DFT results

GGA-PBEsol run on ordered Sc0.8Al0.2N [Immm, no. 71] (remark: without LO-TO splitting) finished: highest optical phonon frequency at Γ = 690 cm⁻¹
GGA-PBEsol run on MgTi2Pd3 [P4/mmm] (remark: without LO-TO splitting) finished: highest optical phonon frequency at Γ = 273 cm⁻¹
r²SCAN run on KAgAu2Se2 [C2/m, no. 12] (remark: without LO-TO splitting) finished: highest optical phonon frequency at Γ = 248 cm⁻¹
PBEsol+D3(BJ)-ATM+SOC run on ordered In0.5Al0.5Bi [P-4m2, no. 115] (remark: without LO-TO splitting) finished: highest optical phonon frequency at Γ = 287 cm⁻¹
BEEF-vdW run on SrNiCuGa [R3m, no. 160] (remark: without LO-TO splitting) finished: highest optical phonon frequency at Γ = 218 cm⁻¹
PET-OMat-S (machine-learned potential) run on Ti5CuAl4 [P4/mmm, no. 123] (remark: without LO-TO splitting) finished: highest optical phonon frequency at Γ = 298 cm⁻¹
GGA-PBEsol run on Fr2BaCl4 [I4/mmm, no. 139] (remark: without LO-TO splitting) finished: highest optical phonon frequency at Γ = 227 cm⁻¹
r²SCAN run on NbRh5 [Cmmm, no. 65] (remark: without LO-TO splitting) finished: highest optical phonon frequency at Γ = 251 cm⁻¹